Calculated properties

4H-silicon carbide (space group P6<sub>3</sub>mc), P atom occupying a Si lattice site neighboring a vanadium atom occupying a Si lattice site, 4H polytype, charge +1, spin 1/2, on the quasi-cubic site of Si and the quasi-cubic site of Si, about C1 symmetry, nucleus: V with 4 C at 1.95 to 2.00 Å, part of the defect and with the most spin
functional: HSE06
remark: not checked against measurements
quadrupole coupling eQVzz/h of ⁵¹V: -5.94 MHz
field-gradient asymmetry η: 0.79

Cr atom inserted into amorphous Si<sub>3</sub>N<sub>4</sub>, net charge 0, mean of per-cell minimum-energy sites
functional: r2SCAN
remark: a learned potential made the glass; the guest binds to a flaw of the glass in some cells
Bader charge of Cr: 1.31 e
net spin moment: 4 μB

AuAl<sub>2</sub> (purple plague) (space group Fm-3m), interstitial N neighboring a vacancy on the Al sublattice (N<sub>i</sub>–V<sub>Al</sub>)
functional: RPBE
remark: not checked against measurements; a lower pair with a displaced host atom isn't counted; only metastable, as the same atoms are lower as a pair
formation energy relative to that of N's most stable site (extreme Au-rich limit, where a native defect costs no energy): 0.29 eV
formation energy relative to that of N's most stable site (extreme Al-rich limit, where a native defect costs no energy): 2.00 eV
formation energy relative to that of N's most stable site (chemical potentials midway between their two extremes): 0.85 eV

N at an O vacancy near the interface of amorphous Al<sub>2</sub>O<sub>3</sub> with ZnO(11-20), in the ZnO, 0.5 Å away from interface 1
functional: HSE06
remark: one site in one model
net spin moment (charge state +3): 2 μB
length of the N atom's shortest bond, to O (charge state +3): 1.231 Å
intrinsic atomic orbital (IAO) charge of the N atom (charge state +3): -0.42 e
largest Hirshfeld spin of one atom, on N (charge state +3): 0.96 μB